Calculated properties

- tetragonal Al6TaTi in P4/mmm: MS2 calculated band gap 0.00 eV
- tetragonal AuPd3Fe2 in P4/mmm: HSEsol calculated band gap 0.00 eV
- Mg2Ni in C2/m: PBEsol+DMFT calculated band gap 0.00 eV
- wurtzite MgSe in P63mc: DD-r2SCANH calculated band gap 4.51 eV [experiment: MgSe (zinc blende, F-43m): band gap 4.05 eV (300 K)]
- orthorhombic AlIn3P2As2 in Cmm2: SCAN calculated band gap 0.98 eV
- BaSr5Si2O10 in Fmm2, -3.6% biaxial strain in the (001) plane, other dimensions held: HISS+SOC calculated band gap 6.15 eV
- tetragonal Pt2ScYMg in I-4m2: DFT-r2SCAN calculated band gap 0.00 eV
- In3GaPSb3 in Pm: DFT-r2SCAN calculated band gap 0.00 eV
- BaCa3ZnTe5 in Cm: DFT-HSE06 calculated band gap 2.08 eV
- rhombohedral Zn2Mg2BeTe5 in R3m: HISS calculated band gap 2.98 eV
- tetragonal CdLiCsTe2 in I-4m2: DD-r2SCANH calculated band gap 3.03 eV
- tetragonal Bi2Sr4O in I4/mmm: vdW-DF3-opt1 calculated band gap 0.84 eV
- half-Heusler CoMnTe, +3% uniaxial strain along [111]: DFT-r2SCAN calculated band gap 0.00 eV
- TiMoS3Se in Cm, on the lattice of TiZrS3Se: r2SCAN+rVV10 calculated band gap 0.00 eV
- tetragonal GaInAsP in P-4m2: DFT-HSE06 calculated band gap 1.16 eV
- orthorhombic Cs3FrI4 in Cmmm, on the lattice of FrCs3Br4: DFT-r2SCAN calculated band gap 4.55 eV
- TaPtTl in F-43m: DD-r2SCANH calculated band gap 1.30 eV
- rhombohedral Pt3RhCa2 in R-3m, +6.75% shear strain between [1-100] and [0001]: rev-vdW-DF2 calculated band gap 0.00 eV
- hexagonal ScCsS2 in P6_3/mmc, -4.5% uniaxial strain along [1-100], other dimensions held: rVV10 calculated band gap 1.33 eV
- monoclinic AcSr2NaTe2Se2 in P2/m: DSH calculated band gap 2.60 eV
- orthorhombic LuLa3S4F4 in Imm2: DFT-HSE06 calculated band gap 3.02 eV
- orthorhombic SnCa3Se4 in Cmmm: DFT-HSE06 calculated band gap 2.45 eV
- rhombohedral WTa4 in R-3m: WC calculated band gap 0.00 eV
- AgTaNbMo3 in Cmm2: HSE03 calculated band gap 0.00 eV